amorphous InGaZnO_x (In/Ga/Zn molar ratio 1/3/2), 96 O atoms, melt-quench model no. 4, without defects / DFT (r2SCAN) (remark: not checked against measurements; a learned potential made the glass) / O 1s XPS binding energy shift from the all-O average (initial-state approximation, mean of the 22 sites bonded to 2 Ga and 1 Zn) 0.13 eV / O 1s XPS binding energy shift from the all-O average (initial-state approximation, mean of the 3 sites bonded to 2 Ga and 2 Zn) 0.37 eV / initial-state contribution to the oxygen 1s binding-energy shift, averaged over the 6 atoms bonded to 3 Ga and referenced to the average of all oxygen atoms 0.48 eV / O 1s XPS binding energy shift from the all-O average (initial-state approximation, mean of the 7 sites bonded to 1 Ga and 2 Zn) -0.45 eV / O 1s XPS binding energy shift from the all-O average (initial-state approximation, mean of the 5 sites bonded to 1 Ga and 3 Zn) 0.21 eV / O 1s XPS binding energy shift from the all-O average (initial-state approximation, mean of the 7 sites bonded to 2 In and 1 Ga) -0.37 eV